Calculated properties

Formula & Symmetry & Theory & Remark & Result \\
\hline
MnInF$_3$ & Ama2 & r²SCAN+U & - & gap slope with pressure -143 meV/GPa; computed gap slope with log volume 1.76 eV; computed least direct gap slope with log volume 0.04 eV; log moment slope with log volume 0.01; hydrostatic bulk modulus 12.3 GPa \\
Ba2InMoO6 & I4/mmm & r²SCAN+U & - & gap slope with pressure -7.3 meV/GPa; computed gap slope with log volume 1.13 eV; computed least direct gap slope with log volume 1.12 eV; log moment slope with log volume 0.35; hydrostatic bulk modulus 155 GPa \\
C$_{12}$H$_8$CdCl$_2$N$_2$ & C2/c & r²SCAN+rVV10 & - & gap slope with pressure -110 meV/GPa; computed gap slope with log volume 1.47 eV; computed least direct gap slope with log volume 1.06 eV; hydrostatic bulk modulus 13.4 GPa \\
BaAgScTe$_2$Se & Cmcm & r²SCAN+rVV10 & - & gap slope with pressure -46.6 meV/GPa; computed gap slope with log volume 2.20 eV; computed least direct gap slope with log volume 1.57 eV; hydrostatic bulk modulus 47.3 GPa \\
Ca6Al7O16F & I-42d & r2SCAN & - & gap slope with pressure 22.6 meV/GPa; computed gap slope with log volume -2.52 eV; computed least direct gap slope with log volume -2.52 eV; hydrostatic bulk modulus 111 GPa \\
Mg$_4$GeSi & R$\bar{3}$m & r2SCAN & - & gap slope with pressure -16.4 meV/GPa; computed gap slope with log volume 0.93 eV; computed least direct gap slope with log volume 0.60 eV; hydrostatic bulk modulus 57.0 GPa \\
Ba$_2$Ag$_2$SeS$_2$ & C2/m & r²SCAN+rVV10 & - & gap slope with pressure 6.5 meV/GPa; computed gap slope with log volume -0.31 eV; computed least direct gap slope with log volume -1.31 eV; hydrostatic bulk modulus 46.9 GPa \\
Bi$_3$B$_5$O$_{12}$ & Pnma & r²SCAN+rVV10 & - & gap slope with pressure -30.7 meV/GPa; computed gap slope with log volume 2.33 eV; computed least direct gap slope with log volume 2.17 eV; hydrostatic bulk modulus 75.8 GPa \\
K2NdP5O15 & Cc & r2SCAN & 4f levels left out & gap slope with pressure 68.4 meV/GPa; computed gap slope with log volume -3.55 eV; computed least direct gap slope with log volume -3.11 eV; hydrostatic bulk modulus 51.9 GPa \\
SrMg(CO$_3$)$_2$ & R$\bar{3}$ & r2SCAN & - & gap slope with pressure 7.9 meV/GPa; computed gap slope with log volume -0.66 eV; hydrostatic bulk modulus 83.6 GPa \\
NiCrO(PO4) & C2/c & r²SCAN+U & - & gap slope with pressure 10.3 meV/GPa; computed gap slope with log volume -1.80 eV; computed least direct gap slope with log volume -1.80 eV; log moment slope with log volume 0.19; hydrostatic bulk modulus 174 GPa \\
NaMnF$_4$ & P2$_1$/c & r²SCAN+U & - & gap slope with pressure -43.7 meV/GPa; computed gap slope with log volume 2.37 eV; computed least direct gap slope with log volume 2.21 eV; log moment slope with log volume 0.05; hydrostatic bulk modulus 54.2 GPa \\
Ag2FeGeSe4 & Pmn21 & r2SCAN & - & gap slope with pressure 37.0 meV/GPa; computed gap slope with log volume -1.94 eV; computed least direct gap slope with log volume -2.12 eV; log moment slope with log volume 0.14; hydrostatic bulk modulus 52.5 GPa \\
Sr$_5$Fe$_4$WO$_{15}$ & C2/m & r²SCAN+U & - & gap slope with pressure -0.5 meV/GPa; computed gap slope with log volume 0.08 eV; log moment slope with log volume 0.20; hydrostatic bulk modulus 162 GPa \\
Dy$_8$CoGa$_3$ & P6$_3$mc & r2SCAN & 4f levels left out; 4f moments left out & gap slope with pressure -10.0 meV/GPa; computed gap slope with log volume 0.57 eV; computed least direct gap slope with log volume 0.57 eV; log moment slope with log volume 14.8; hydrostatic bulk modulus 57.2 GPa \\
K$_2$MnP$_2$O$_7$ & P2$_1$/c & r²SCAN+U & - & gap slope with pressure -15.6 meV/GPa; computed gap slope with log volume 0.94 eV; computed least direct gap slope with log volume 0.90 eV; log moment slope with log volume 0.01; hydrostatic bulk modulus 60.1 GPa \\